Ir2MnSi (I4/mmm) by r²SCAN -> heat of formation -0.54 eV/atom
CuBS2 (Pna21) by r²SCAN -> shear modulus of elasticity 71 GPa, Young's modulus 178 GPa